Calculated properties

| Crystal | Space group | Case | Functional | Remark | Result |
|---|---|---|---|---|---|
| clean As-terminated Si(001)-(2×1) | - | reaction In (adatom) + As (top layer) → In (top layer) + As (adatom) (an adatom's exchange into the top layer), in-plane supercell area 2.36 nm² | transition-state theory on r²SCAN+rVV10 | not checked against measurements; a higher saddle may lie on the way | log10 of k in 1/s for the activated step at a temperature of 400 °C 1.2; log10 of k in 1/s for the activated step at a temperature of 600 °C 3.8; log10 of k in 1/s for the activated step at a temperature of 800 °C 5.4; log10 of k in 1/s for the activated step at a temperature of 1000 °C 6.4 |
| Mo3Si (trimolybdenum silicide) | #223 | Ge_Mo, Δμi ≤ 0 and vacancy E_f ≥ 0 as the only bounds on the rich limits, no limits from other compounds | optB86b-vdW on r²SCAN geometries | not checked against measurements | defect formation energy of dissolved Ge, Mo-rich chemical potentials, bulk Ge reference 1.98 eV; defect formation energy of dissolved Ge, Si-rich chemical potentials, bulk Ge reference 1.57 eV |
| loss of one H atom from adsorbed CHOH to the surface, forming HCO* and H*, on Si-terminated Mo5Si3(110) | - | - | harmonic transition-state theory on RPBE//rev-vdW-DF2 | - | decadic logarithm of the forward rate coefficient in s⁻¹ at 200 °C 5.7; decadic logarithm of the forward rate coefficient in s⁻¹ at 300 °C 7.0; decadic logarithm of the forward rate coefficient in s⁻¹ at 400 °C 7.9; log10(k_rev/s⁻¹) at 300 °C, per site at unit coverages 0.2 |
| pristine (111) facet of Rh | - | ordered monolayer of the amine C10H6F17N (R-NH2 → RNH2*, R = 1H,1H,2H,2H-perfluorodecyl), coverage 3.22 molecules nm⁻², 2 per surface cell | rev-vdW-DF2 | this kind of calculation missed its lab check | film thickness from the topmost atom of the uncoated substrate to the topmost atom of the monolayer, ignoring hydrogen 13.0 Å |
| rupture of the Si–N linkage of Si(CH3)(OH)2-NHSiH3 (a molecular model of SiCN) on attack by HF together with H3PO4 in water | - | extra explicit H2O: 3, etchant: 1 mol/L, preassociated, mechanism: associative | B3LYP-D4/C-PCM | this method missed its lab check; ωB97M-V's Si-N barriers are far below those from measured etch rates | increase in Gibbs energy at 25 °C across the pair of points setting the barrier in ωB97M-V 31.1 kJ/mol |
| SiH3CH3* → SiH2CH3* + H* on CoSi(100) (Co/Si-terminated) with 1.3 nm⁻² of preadsorbed N,N'-diisopropylacetamidinate | - | 1.56 nm² cell, iPr-amd: N,N'-diisopropylacetamidinate | harmonic transition-state theory on rev-vdW-DF2 | this method missed its lab check on clean surfaces' barriers | log10(k_rev/s⁻¹) at 300 °C, per site at unit coverages 7.7; decadic logarithm of the reactive sticking coefficient at 300 °C in the absence of blocking by the layer 0.0 |
| pristine (111) facet of Ag | - | ordered monolayer of the carboxylic acid C12H24O2 (R-COOH → RCOO* + ½ H2, R = undecyl), coverage 4.63 molecules nm⁻², 1 per surface cell | rev-vdW-DF2 | this kind of calculation missed its lab check | film thickness from the topmost atom of the uncoated substrate to the topmost atom of the monolayer, ignoring hydrogen 14.2 Å |
| tetragonal SrTiO3 | I4/mcm | Al on Ti's site next to interstitial H, charge 0, C1 but nearly Cs symmetry, local vibrational mode: the highest of 3, mainly a stretch of O-H | RPBE at r²SCAN's lattice | the perfect host has unstable modes in r2SCAN | harmonic vibrational wavenumber 3459 1/cm |
| adsorbate-free Si(001)-(2×1) | - | reaction H2S(g) → SH* + H* (dissociative adsorption) at facing atoms of two dimer rows (bare Si and bare Si), in-plane supercell area 2.36 nm² | RPBE//r²SCAN+rVV10 | r2SCAN+rVV10 missed its lab check on barriers; a state with two lone dangling bonds may have a lower, spin-polarized form | energy barrier measured from the adsorbed state 0.23 eV; energy of the transition state above the separated reactants -0.27 eV; activation energy of the reverse reaction 1.38 eV |
| monoclinic hafnium dioxide | #14 | W_i, net magnetization 0 μB (q = 0), 1 μB (q = -1) | HSE06 | the spin is unsure; a lower electronic state was found; such values missed their lab check | Franck–Condon relaxation energy in charge state 0 after a vertical transition from charge state -1 1.04 eV; HR factor, q = 0, starting at the q = -1 geometry 36; effective harmonic phonon energy of the q = 0 potential energy curve in the 0/-1 configuration coordinate diagram 23 meV; effective harmonic phonon energy of the q = -1 potential energy curve in the 0/-1 configuration coordinate diagram 22 meV |
| Mg_3 cluster on a 1T-PtSe2 monolayer | - | most stable structure located, not reacted with the substrate | PBEsol | the same calculation in r2SCAN+rVV10 missed its lab check; rests on an intact structure that is metastable against reacting with the surface | binding energy per atom relative to isolated adatoms (positive = bound) 0.10 eV; detachment energy of one atom to an isolated adatom 0.30 eV; formation energy per atom with respect to bulk metal 0.66 eV; E_bind per atom, free-atom reference (positive = stable) 1.06 eV |
| adsorbed HCOOH → adsorbed HCOO + adsorbed H on Ru(0001) bearing 3.1 Me-amd ligands per nm² | - | 1.59 nm² cell, Me-amd: N,N'-dimethylacetamidinate | rev-vdW-DF2 | this method missed its lab check on clean surfaces' barriers | activation energy from the adsorbed reactant 0.07 eV; transition-state energy relative to the separately adsorbed products 1.18 eV |
| amorphous In-Ga-Zn oxide (In:Ga:Zn = 5:1:3) | - | In atom (bonded to 6 O at 2.14 to 2.25 Å), defect-free, quenched sample 6 | r2SCAN | such values missed their lab check, which had only other elements; a learned potential made the glass | nuclear quadrupole interaction constant C_Q(¹¹⁵In) 168 MHz; quadrupolar asymmetry parameter ηQ 0.63 |
| ZrN (zirconium mononitride) | #225 | Fe diffusion via vacancies, N-site substitutional–vacancy pair, vacancy also on the N site | r2SCAN | not checked against measurements; activation energies built on it missed their lab check | barrier to long-range 3D migration 2.81 eV; energy of the highest solute–vacancy exchange transition state above the lowest-energy solute–vacancy pair 2.12 eV |
| Si0.5Ge0.5(100) (2×1), H-capped on every dimer atom, with 4.9 nm⁻² of the H exchanged for F | - | recoil ejection of F from the surface, 1.22 nm² slab at 0 K, outermost F launched along the outward normal, 1 bond to substrate Si | r²SCAN molecular dynamics | not checked against measurements; may be off, as the trajectory didn't conserve energy well; from the kinematics of one elastic head-on hit from behind, so not a sputtering threshold | minimum He ion energy needed to transfer the threshold recoil energy 8.88 eV; minimum Ne ion energy needed to transfer the threshold recoil energy 5.11 eV; minimum Ar ion energy needed to transfer the threshold recoil energy 5.84 eV; minimum Kr ion energy needed to transfer the threshold recoil energy 8.47 eV; minimum Xe ion energy needed to transfer the threshold recoil energy 11.6 eV; threshold electron energy for knock-on ejection 42.4 keV |
| Tl-doped ZnO (P63mc, 2.78% of Zn sites substituted, 1.2×10²¹ cm⁻³) | - | regularly spaced neutral dopants, constrained to the pristine r2SCAN cell, no SO coupling | TASK on r²SCAN geometries | not checked against measurements; its carriers are neither clearly free nor bound | mean energy of the minority-spin Tl s level in the conduction band (above the valence band edge) 2.32 eV; bottom of the minority-spin Tl s level in the conduction band (above the valence band edge) 2.04 eV; top of the minority-spin Tl s level in the conduction band (above the valence band edge) 2.40 eV; filling of the minority-spin Tl s level in the conduction band 0.0 %; share on Tl of the minority-spin Tl s level in the conduction band 33 % |